First-principles data

At the vdW-DF-C09 level, BaSrZnMoO<sub>6</sub> in F-43m, cubic shows a mean atomic volume of 12.8 Å³/atom.